| formula | space group | system | method | remark | result |
|---|---|---|---|---|---|
| indium orthoniobate | P2/c | molybdenum atom occupying an indium lattice site, 1 in every 4 substituted | r²SCAN | doubtful | largest spin moment on one atom 1.869 μB |
| Sb3Sc4Se | Pmm2 | neutral selenium vacancy defect, 32-atom host supercell | r²SCAN | - | mean outward shift of the defect site's first shell of neighbours 0.101 Å; largest shift of a host atom 0.131 Å |
| BaSe2S | P-421m | (100) surface, 7.1 Å film | PBEsol+D3(BJ) | - | electron affinity 3.87 eV |
| Ca2Ga2Sr | I4/mmm | - | vdW-DF | - | calculated band gap 0.00 eV |
| CuLaO3 | Ama2 | - | GGA-PBEsol | - | lowest optical phonon at the zone centre (negative if imaginary) 108.8 cm⁻¹ |
| CaClO2Y | C2/m | - | HSE | - | shortest distance between two atoms 2.206 Å |
| Al3Ba2Ga4Mg | C222 | lead atom occupying a gallium lattice site (site 3 of 3), 1 in every 12 substituted | MGGAC | - | density of states within about 0.4 eV of the Fermi level 0.246 states/eV per atom |
| Cu4Ga2ScZr | P-6m2 | neutral scandium-on-gallium antisite defect, 32-atom host supercell | r²SCAN | - | mean outward shift of the defect site's first shell of neighbours 0.047 Å; largest shift of a host atom 0.123 Å |
| S3Se4Zn7 | Imm2 | - | r²SCAN | - | hole mass (harmonic mean over directions) 0.370 m_e |
| As4BGa2In | R3m | (11-20) facet, 5.9 Å thick film | r2SCAN+D3(BJ) | - | electron affinity 4.42 eV |
| AlFeLa2O6 | I4/m | neutral lanthanum vacancy defect, 40-atom host supercell | WC | not the ground state | net spin moment of the cell 17 μB; largest spin moment on one atom 3.440 μB |
| BCuSSe | Cc | (010) facet, 14.4 Å thick film | r2SCAN+SOC | - | ionization energy 5.28 eV |
| Li2Se2Sr | P-3m1 | (11-20) facet, 6.4 Å thick film | GGA-PBEsol | - | surface energy 0.62 J/m2 |
| RhV2W | P4/mmm | - | HSEsol | - | density of states within about 0.4 eV of the Fermi level 0.791 states/eV per atom |
| cubic BAs | F-43m | Zn substituting for B, 1 in 16 | TM | doubtful: it includes the strain energy of another functional's geometry | substitution energy 1.49 eV |
| CaLa2Se4 | P2/m | neutral selenium vacancy defect (5-fold site), 28-atom host supercell | r²SCAN | doubtful: the moment doesn't fit the electron count, so bands are partly filled on this k-mesh | net spin moment of the cell 1.768 μB; largest spin moment on one atom 0.164 μB |